| Crystal | Symmetry | System | Method | Remark | Result |
|---|---|---|---|---|---|
| MnWCr10 | P-1 | - | HSE06 | - | DOS near EF (about ±0.4 eV) 0.496 states/eV per atom |
| Cu2ZnSnS4 | Aem2 | - | PBEsol | - | DOS near EF (about ±0.4 eV) 0.262 states/eV per atom |
| In3Ag13 | Amm2, #38 | - | HISS | - | DOS near EF (about ±0.4 eV) 0.248 states/eV per atom |
| FeO2I | C2/m, #12 | - | optPBE-vdW | - | DOS near EF (about ±0.4 eV) 0.683 states/eV per atom; maximum atom-resolved spin moment 3.642 μ_B |
| Sc5Ge3 | P63/mcm | - | PBEsol | doubtful: the average over energy may be far from the value at the Fermi level itself, and can even change the other way | DOS near EF (about ±0.4 eV) 0.669 states/eV per atom |
| Cr4Ge2CN | P-3m1 | spins alternating (11-20) planes | v2-sregTM | - | DOS near EF (about ±0.4 eV) 0.666 states/eV per atom; maximum atom-resolved spin moment 2.267 μ_B |
| In7P3AsSb3 | Imm2, #44 | - | r2SCAN | - | DOS near EF (about ±0.4 eV) 0.451 states/eV per atom |
| HfTaTi2O8 | C2/m | +4.5% biaxial strain in the (001) plane | PBEsol | - | DOS near EF (about ±0.4 eV) 0.518 states/eV per atom; spin polarization near the Fermi level 52.19 %; maximum atom-resolved spin moment 0.379 μ_B; strain energy 42.48 meV atom⁻¹; mean biaxial stress (tension positive) 13.54 GPa |
| NiZr4Ge | P4/mcc, #124 | at 6 GPa | WC+SOC | - | DOS near EF (about ±0.4 eV) 1.025 states/eV per atom |
| SnReMo2S8 | Amm2, #38 | - | rVV10 | - | DOS near EF (about ±0.4 eV) 0.310 states/eV per atom |
| MgTi2O4 | Fd-3m | - | PBEsol | - | DOS near EF (about ±0.4 eV) 0.576 states/eV per atom |
| ZnAuAs | P-43m, #215 | - | AM05 | doubtful | DOS near EF (about ±0.4 eV) 0.430 states/eV per atom |
| Fe2Te | C2/m, #12 | - | r2SCAN | - | DOS near EF (about ±0.4 eV) 0.546 states/eV per atom; spin polarization near the Fermi level -34.44 %; maximum atom-resolved spin moment 2.994 μ_B |
| NiCo5Ir | Cmmm, #65 | +3% (100) biaxial strain, out-of-plane dimension fixed | PBEsol | - | DOS near EF (about ±0.4 eV) 1.297 states/eV per atom; spin polarization near the Fermi level -41.67 %; maximum atom-resolved spin moment 1.763 μ_B; strain energy 30.25 meV atom⁻¹; mean biaxial stress (tension positive) 13.64 GPa |
| Ta3WTe8 | P-6m2, #187 | at 8 GPa | r2SCAN+rVV10 | - | DOS near EF (about ±0.4 eV) 0.548 states/eV per atom |
| TiHf3C2S2 | P-3m1, #164 | - | LDA | - | DOS near EF (about ±0.4 eV) 0.223 states/eV per atom |